First-principles data

gas-phase reaction SeCl(NH2) → SeCl + NH2; a collision-limit estimate on r²SCAN-D4//PBE0-D3(BJ) (remark: not checked against measurements); upper limit of log10 k∞ (k∞ in s⁻¹) at 200 °C: -9.9; upper limit of log10 k∞ (k∞ in s⁻¹) at 300 °C: -5.2; upper limit of log10 k∞ (k∞ in s⁻¹) at 400 °C: -1.8
tetragonal ZrO₂:La,Mo (P42/nmc, 6.25% La and 3.12% Mo relative to all cations), 0 GPa, Zr₂₉La₂MoO₆₄ quasirandom supercell, single configuration; r²SCAN+rVV10; calculated density: 6.116 g/cc; effective polar phonon frequency: 235 cm^-1
180° domain wall on the (314̄0) plane in wurtzite CuBr, IDB* model, kink interval 3½ cells, step mechanism: kink motion; LDA on r²SCAN+rVV10 geometries (remark: not checked against measurements; the cell's two walls may interact); domain wall energy density: 8.7 mJ/m²; areal energy barrier for rigid domain-wall motion by one step: 39.6 mJ/m²
monoclinic ZrO₂, space group P21/c, with Sn substituted on 6.25% of the cation sublattice, 0 GPa, Zr₃₀Sn₂O₆₄ quasirandom supercell, single configuration; LDA (remark: not checked against measurements); energy difference from the polar Pca2_1 phase, E − E(Pca2_1): -34.6 meV per formula unit
the reaction Al(CH3)3* → Al(CH3)2* + CH3* on Ru(0001) precovered with 5.9 CH3 per nm², 1.02 nm² cell; optB88-vdW//rev-vdW-DF2 (remark: the same calculation in rev-vdW-DF2 missed its lab check on clean surfaces' barriers; the layer rearranges into a higher form than its reference, and a lower one may exist); E_a from the adsorbed reactant: 0.34 eV; transition-state level on the energy profile, with the gas-phase reactant as zero: -0.91 eV
amorphous In-Ga-Zn oxide (In:Ga:Zn = 3:1:2), Zn atom (bonded to 5 O at 1.93 to 2.44 Å), defect-free, quenched sample 3; r2SCAN (remark: such values missed their lab check; a learned potential made the glass); zinc-67 quadrupolar coupling C_Q: -21.2 MHz; EFG asymmetry parameter η: 0.53
amorphous In-Ga-O with In:Ga = 3:1, O atom (bonded to 2 In and 1 Ga; 3.64 Å from the defect) at interstitial H (charge -1; as H on metal; nearest metals In at 1.9 Å, In at 2.0 Å, In at 3.2 Å, In at 3.4 Å and In at 3.5 Å); HSE06 on r²SCAN geometries (remark: such values missed their lab check; a learned potential made the glass; usually not the lowest form at this charge); ¹⁷O quadrupole coupling C_Q (eQV_zz/h): 5.80 MHz
elementary step *Al(CH₃CH(CH₂)CH₃)F₂ → *Al(CH₃CH(CH₂)CH₃)F + *F on RhAl(110) (Al/Rh-terminated); rev-vdW-DF2 (remark: this method puts whole depositions too far uphill); reaction energy for separately adsorbed reactants and products: 0.63 eV
OH-terminated α-cristobalite SiO₂(101) bearing 4.9 single Si–OH groups per square nanometer, C atom (in C7H13HfN2; bonded to 3 H and N; one of 2 alike) of the adsorbed product of the step O-Hf(C5H5)(NMe2)2* + NH3 → O-Hf(C5H5)(NH2)(NMe2)* + HNMe2 (earlier: HfCp(NMe2)3 binds at O-H and loses NMe2 as HNMe2), adsorbate coverage of 0.61 per nm²; r²SCAN ΔSCF on r²SCAN+rVV10 geometries (remark: not checked against measurements; the product may have lower forms); binding-energy shift of the C 1s photoelectron line from that of C with 3 H and one N as bonded neighbours in the gaseous HfCp(NMe2)3 precursor: 0.44 eV; initial-state C 1s CLS (ref.: C bonded to 3 H and N in gas-phase HfCp(NMe2)3): 0.85 eV; C 1s final-state shift with respect to C bonded to 3 H and N in the free HfCp(NMe2)3 molecule: -0.41 eV
gas-phase dissociative ionization e⁻ + IrCp(CO)(PH3) → IrCp(PH3)⁺ + CO + 2 e⁻; ωB97M-V//ωB97X-D3(BJ) (remark: not checked against measurements; far from the other functionals); thermochemical reaction threshold ΔE(0 K): 9.04 eV
amorphous WO₃ slab with a surface OH density of 4.1 per nm², modeling the native oxide on tungsten, reaction O-H* + RuO4 → O* and (RuO4·H)*, 1.46 nm² periodic slab model; HSE06-D3(BJ)//r²SCAN+rVV10 (remark: not checked against measurements; one patch of a glass that a learned potential made); ΔE, separated reactants → adsorbed products: 0.52 eV
amorphous InGaZnO4, O atom (bonded to 2 In and 2 Zn at 1.90 to 2.35 Å), defect-free, quenched sample 8; HSE06 on r²SCAN geometries (remark: such values missed their lab check; a learned potential made the glass); ¹⁷O quadrupole coupling C_Q (eQV_zz/h): 3.08 MHz
Rh adatom on bare RuAl(110), not reacted with the substrate; RPBE (remark: the same calculation in r2SCAN+rVV10 missed its lab check); energy gain on adsorption of an isolated atom, E(slab) + E(free atom) − E(adatom/slab): 4.33 eV
interstitial H near the interface of nitrided SiO2 on the polar faces of 4H-SiC, 4.9 Å into the 4H-SiC from interface 1, the Si face, (0001), of 4H-SiC against nitrided SiO2, bonded to 1 C + 1 Si at charge +1, bonded to 2 Si at charge -1; HSE06 (remark: one site in one model; a metastable level; its depth differs with its charge; this method missed its lab check); 0/-1 trap level above the valence band edge of 4H-SiC: 1.17 eV; thermodynamic charge-transition level ε(0/-1) below the conduction-band minimum of 4H-SiC: 1.96 eV; Fermi level above the amorphous SiO₂ VBM at which charge states 0 and -1 have equal formation energy: 3.68 eV; depth of the (0/-1) defect level below the conduction band edge of amorphous SiO₂: 3.80 eV
the reaction CH2CCC* → CH2C* + C2* on Ni/Si-terminated NiSi(111); optB88-vdW//rev-vdW-DF2 (remark: not checked against measurements); reaction energy for separately adsorbed reactants and products: 0.49 eV
the gas-phase reaction PH2(NiPr2) → PH2(NHiPr) + propene; ωB97M(2)//PBE0-D3(BJ) (remark: not checked against measurements); ΔH_298K for the reaction: 65.4 kJ mol⁻¹
rutile SnO2 (P42/mnm), Mg on Sn's site, charge +1, spin 3/2, about Cs symmetry, nucleus: Sn with 6 O at 2.02 to 2.08 Å, 4.26 Å from the atom with the most spin, mean of 2 alike; PBEsol on HSE06 geometries (remark: a lower, rearranged state exists; the ground state is unsure; not a gapped ground state in this method); N↑ − N↓ in the atom's Voronoi cell: -0.001 electrons
single Zr adatom on the Si-terminated (021) surface of C49-ZrSi₂, ideal, unreconstructed surface; PBEsol + transition-state theory with r²SCAN vibrations (remark: the same calculation in r2SCAN missed its lab check on pure metals' adatoms; a lower form of the defect may exist; another, rearranged cut of this plane is lower; this ideal face wouldn't be stable in equilibrium); log10 of the single-defect diffusivity in the [100] direction in cm² s⁻¹ at 300 °C: -14.3; common logarithm of the surface mass-transport product δD (cm³/s) for diffusion along [100] in stoichiometric material at 100 °C: -53.9; common logarithm of the surface mass-transport product δD (cm³/s) for diffusion along [100] in stoichiometric material at 300 °C: -38.3; common logarithm of the surface mass-transport product δD (cm³/s) for diffusion along [100] in stoichiometric material at 400 °C: -34.0
beta-N₄Si₃, nitrogen vacancies, N(6h) site, q = +1, without phonon-electron scattering, defect concentration 1×10²⁰ cm⁻³, directionally averaged; r²SCAN + T-matrix and Boltzmann transport (remark: this method missed its lab check on dopants that give free carriers; the defect's scattering is probably a little low; this method makes the pure crystal's conductivity far too high; a lower structure may have been missed; this charge state may not be the stable one); lattice contribution to the thermal conductivity at 200 K: 125 W/(m K); lattice contribution to the thermal conductivity at 400 K: 69.5 W/(m K); lattice contribution to the thermal conductivity at 600 K: 49.7 W/(m K)
ZB InP, lead incorporated on the indium sublattice, charge +1, defect conc. 1E20 cm-3, w/o free-carrier scattering; r²SCAN + T-matrix and Boltzmann transport (remark: this method missed its lab check on dopants that give free carriers; the defect's scattering is probably a little low); mean defect scattering rate of 0.5 THz phonons: 0.038 ns⁻¹; mean defect scattering rate of 1 THz phonons: 1.1 ns⁻¹; mean defect scattering rate of 1.5 THz phonons: 28 ns⁻¹; mean defect scattering rate of 2 THz phonons: 36 ns⁻¹; mean defect scattering rate of 3 THz phonons: 15 ns⁻¹
monoclinic ZrO₂, space group P21/c, with Si substituted on 6.25% of the cation sublattice, polar-phase (001) in-plane lattice, ε_∥ = -3%, this phase in its lowest-energy epitaxial orientation, single quasirandom Zr₃₀Si₂O₆₄ supercell; HSE06 on r²SCAN+rVV10 geometries (remark: not checked against measurements); HOMO energy relative to the polar Pca2_1 film, anion-aligned: -0.01 eV; CBM relative to the polar Pca21 film's CBM, anion-aligned: -0.10 eV
wurtzite GaN with Yb on 16.7% of the cation sites, stress-free, one quasi-random Ga40Yb8N48 cell; LDA (remark: the same calculation in r2SCAN+rVV10 missed its lab check); optical dielectric constant normal to the c-axis: 6.00; out-of-plane optical dielectric constant (parallel to c): 6.14
B-Nb2O5 (C2/c), interstitial Si; DD-RSH-CAM (remark: this charge state isn't settled); shortest Si–O bond length, q = +4: 1.75 Å; shortest Si–O bond length, q = +3: 1.73 Å; shortest Si–O bond length, q = +2: 1.72 Å
dissociation of adsorbed AlBrI into adsorbed AlBr and I on the Al/Sc-terminated Al₃Sc(111) surface; RPBE//rev-vdW-DF2 (remark: this method puts whole depositions too far uphill); reaction energy for separately adsorbed reactants and products: -0.25 eV